Simulation summary

We ran r²SCAN on AlAs (F-43m) (in tension along [110], other stresses relaxed) and found that its lateral strain ε_lat parallel to [001] at 28.1% axial extension is -17.5 %, its lateral strain ε_lat parallel to [001] at 28.7% axial extension is -18.2 %, its lateral strain ε_lat parallel to [001] at 29.4% axial extension is -18.9 %, its lateral strain ε_lat parallel to [001] at 30% axial extension is -19.5 % and its lateral strain ε_lat parallel to [001] at 31.2% axial extension is -21.3 %.

We ran PBEsol on W adatom (single) on W(110), top layer W_3Bi in composition (remark: not checked against measurements; the adatom is metastable, as it's lower once it enters or rearranges the surface; it may sink or react before it hops; the added element's arrangement is assumed) and found that its adatom–surface atom exchange barrier, Eex is 0.770 eV.

We ran r2SCAN-D4/SMD//B3LYP-D4 with 12 explicit outer waters on [Ni(CH₂N₅)(H₂O)₅]⁺(aq) = [Ni(CH₂N₅)(OH)(H₂O)₄](aq) + H⁺(aq) (ligand, in any protonation state: 5-aminotetrazolate) (remark: the same calculation in ωB97M-V/SMD missed its lab check; the method's mean absolute error on like measurements is 2.6 log units) and found that its pKa value at 25 °C is 7.2.

When the breaking of the Si-N bond in a cluster model of SiCN, Si(NH₂)₃-NHSi(CH₃)₃, on reaction with H₃PO₄ in the aqueous phase (3 further explicit waters, etchant at 1 mol/L, associative path) is calculated with ωB97M-V/SMD//B3LYP-D4 (remark: this method missed its lab check; in ωB97M-V/SMD it lies below a neighboring minimum, so is no barrier from that side), the relative Gibbs energy of TS2 (2 H transfers, 25 °C, separated reactants = 0) is -13.8 kJ mol⁻¹ and the ΔG(TS3, H transfer) vs. separated reactants at 25 °C is -51.5 kJ mol⁻¹.

When an isolated neutral Ar–Mn atom pair (lowest electronic state found, relative to the separate atoms) is calculated with scalar-relativistic Hartree-Fock (remark: not checked against measurements), the interatomic potential at 3 Å is 0.386 eV, the interatomic potential at 3.25 Å is 0.236 eV and the interatomic potential at 3.5 Å is 0.142 eV.

We ran harmonic transition-state theory on r2SCAN+rVV10//rev-vdW-DF2 on the reaction Hf(N(CH3)2)(NH)* → Hf(N(CH3)2)N* + H* on Hf/N-terminated HfN(100) (remark: the same calculation in rev-vdW-DF2 missed its lab check on barriers; the program warned about an electronic state; the barrier may be too low, as DFT didn't follow the whole path) and found that its log10 of the forward rate constant in s⁻¹ at 200 °C is 1.3, its log10 of the forward rate constant in s⁻¹ at 300 °C is 3.3, its log10 of the forward rate constant in s⁻¹ at 400 °C is 4.7 and its log₁₀(k_−1/s⁻¹), reverse step, per site with θ = 1 for each reacting adsorbate, T = 300 °C is 5.6.

When the reaction tmm* + O* → CH2C(CH)CH2* + OH* on Mo(111) (tmm: trimethylenemethane) is calculated with RPBE//rev-vdW-DF2 (remark: not checked against measurements), the surface reaction energy ΔE, each adsorbate in its own cell is 0.52 eV.

We ran PBEsol on Zn on Ga's site next to a vacancy of Ga in beta-Ga2O3 (C2/m) (in the lowest form on its migration path) (remark: the pair may not be bound; a rival form or path lies close; not checked against measurements) and found that its defect relaxation volume in charge state -4 at EF = E_VBM is 9.3 Å3 and its relaxation volume of the defect with charge -4, electron chemical potential at the CBM is -20.0 Å3.